First-principles data

Calculations on Si₂CN₄ [Cmc2₁] with BSE on r2SCAN yield a C K-edge XLD of 21.00 Mb and a BSE core-exciton binding energy of the first C K-edge peak of 4.4 eV.